Simulation summary

When TiSnPtSe6 (space group P312) (at 6 GPa) is calculated with r2SCAN+rVV10, the relative volume change is -12.54 %.
When CsReCl6 (space group R-3m) (at 1 GPa) is calculated with r²SCAN, the relative volume change is -6.450 %.
When Y4N3 (space group R-3m) (at 8 GPa) is calculated with r²SCAN, the relative volume change is -5.950 %.
When β-KrF2 (at 3 GPa) is calculated with HSE06+D3, the relative volume change is -15.34 %.
We ran r²SCAN on Ti4Al2CN (space group P-31m) (at 20 GPa) and found that its relative volume change is -9.816 %.
We ran r²SCAN on Ca4CdSn2 (space group R-3m) (at 6 GPa) and found that its relative volume change is -12.50 %.
We ran r²SCAN on Ti3SbO2 (space group P-3m1) (at 3 GPa) and found that its relative volume change is -1.713 %.
When Hf3RuRh2 (space group P4/mmm) (at 8 GPa) is calculated with r²SCAN, the relative volume change is -3.627 %.
When Al5N3PAs (space group R3m) (at 10 GPa) is calculated with r²SCAN (remark: doubtful: the cell's symmetry or starting geometry may have kept it from a lower structure), the relative volume change is -9.870 %.
When Zr6MnSn2 (space group P-62m) (at 8 GPa) is calculated with r²SCAN, the relative volume change is -6.153 %.
When RuAgF6 (space group P-31c) (at 5 GPa) is calculated with HSE06, the relative volume change is -23.42 %.
We ran r²SCAN on HfTaO4 (space group P4/nmm) (at 15 GPa) and found that its relative volume change is -4.566 %.
When Sc4In3N7 (space group I4/mmm) (at 3 GPa) is calculated with r²SCAN, the relative volume change is -1.438 %.
When Pb5Hf3Ti2O15 (space group R3m) (at 15 GPa) is calculated with HSE06, the relative volume change is -8.094 %.
We ran PBEsol on MoMn3Pd12 (space group P4/mmm) (at 6 GPa) and found that its relative volume change is -2.822 %.
When α-HgS (at 0.5 GPa) is calculated with HSE06+D3, the relative volume change is -3.213 %.
We ran r²SCAN on TiRu2MoN4 (space group P-3m1) (at 9 GPa) and found that its relative volume change is -2.827 %.
We ran r²SCAN on Sn2Si5C6Ge (space group R3m) (at 7.5 GPa) and found that its relative volume change is -4.231 %.
When Fe6CoPt2Ni (space group P4mm) (at 7.5 GPa) is calculated with r²SCAN, the relative volume change is -3.373 %.
When Cd5OTe4 (space group I-4m2) (at 1 GPa) is calculated with r²SCAN, the relative volume change is -1.989 %.
When SrCa3Hf4Sb8 (space group R-3m) (at 6 GPa) is calculated with r²SCAN, the relative volume change is -8.226 %.
We ran r²SCAN on TaAg8 (space group I4/mmm) (at 4 GPa) and found that its relative volume change is -3.225 %.
When BaYMn4P4 (space group P4/mmm) (at 3 GPa) is calculated with PBEsol, the relative volume change is -2.499 %.
We ran PBEsol on IrCo5Ni4 (space group P3m1) (at 5 GPa) and found that its relative volume change is -1.929 %.